Calculated properties

Ti2TaWC4 [P2/m, no. 10]; PET-OMat-S (machine-learned potential); heat of formation -0.6 eV per atom
Ga4TeS3H4 [P1, no. 1]; PET-OMat-S+D3(BJ) (machine-learned potential); heat of formation -0.4 eV per atom
BaMgPt2Al [I-4m2, no. 119]; hybrid DFT (HSE06); volume per atom 22 Å³ per atom
SrGaAlTeSe3 [Aem2]; DFT (r2SCAN); calculated bandgap energy 1.9 eV
Nb3Co2In3 [P-62m, no. 189]; PET-OMat-S (machine-learned potential) (remark: without LO-TO splitting); ω_max(Γ) 206 cm-1
RbAsTe2 [R3m, no. 160]; DFT (LDA); calculated bandgap energy 0.7 eV
Cd3In3P3Se2S [Cm, no. 8]; DFT-PBEsol; calculated bandgap energy 0.5 eV
InAl2NAs2 [Imm2, no. 44]; PET-MAD-S 1.6 (machine-learned potential); modulus of rigidity (Hill average) 45.73 GPa; polycrystalline Young's modulus (Hill) 116.4 GPa; polycrystalline Poisson's ratio ν (Hill average) 0.273; polycrystalline longitudinal elastic wave velocity v_l 5.595 km/s; polycrystalline shear wave velocity 3.128 km/s; θ_D^el 383.9 K
Ca4SeS5 [Cm, no. 8]; PET-OMAD-S (machine-learned potential); min. optical phonon freq. at Γ (imag. as negative) 71.20 cm-1
MgPbSSe [R3m, no. 160]; DFT (r2SCAN); θ_D^el 271.0 K
GaAl4Sb5 [Cm, no. 8]; DFT-PBEsol; min. optical phonon freq. at Γ (imag. as negative) 52.21 cm-1
TaNbCo4Al6 [I4/mmm]; DFT-PBEsol; volume per atom 13 Å³ per atom